First-principles data

Task: estimate the HISS result for a regular Si-Si bond with added H near the interface of SiO2 on Si(001) (model 2) (1.9 Å into the Si from interface 1) (remark: one site in one model; shallow levels aren't counted; the passivant doesn't stay bonded at the defect; the defect moves or rebonds away from this site; includes a wider rearrangement of the stack).
Answer: stable charge state at the Si VBM 1 e and most stable charge state for a Fermi level at the Si conduction-band edge -1 e

Q: What does DFT-HSE06 give for O vacancy with added S near the amorphous Al$_{2}$O$_{3}$/amorphous InGaZnO$_{4}$ interface (d$_{int}$ = 0.6 Å (in a-Al$_{2}$O$_{3}$, from interface #1)) (remark: one site in one model; includes a wider rearrangement of the stack; its depth differs with its charge; this method missed its lab check)?
A: The (+4/+2) charge transition level above the a-InGaZnO$_{4}$ VBM is 1.74 eV.

Task: estimate the HISS result for an O vacancy near the interface of amorphous HfO2 on amorphous In3GaZn2O8 (1.2 Å into the amorphous In3GaZn2O8 from interface 1, total charge +1, reaction: H in the O vacancy → the vacancy + H on a nearby anion) (remark: one path at one site in one model; the products have a lower arrangement; not checked against measurements).
Answer: E$_{TS}$ − E$_{FS}$ 0.78 eV and ΔE$_{rxn}$ 0.30 eV

Task: estimate the LAK on r2SCAN geometries result for an In atom (with a share of the trapped electrons; neighbours O at 2.21, 2.22, 2.22 and 2.29 Å; nearest metal Zn at 3.04 Å; 1.96 Å from the defect) at an O vacancy (charge 0; the missing O was bonded to 3 In; nearest metals In at 2.0 Å, In at 2.1 Å, In at 2.3 Å, In at 2.9 Å and Zn at 3.2 Å) in amorphous In-Ga-Zn oxide (In:Ga:Zn = 10:1:1) (remark: such values missed their lab check, which had only other elements; a learned potential made the glass; it may ionize in a larger cell).
Answer: nuclear quadrupole interaction constant C_Q(¹¹⁵In) 170 MHz and quadrupole asymmetry parameter η 0.84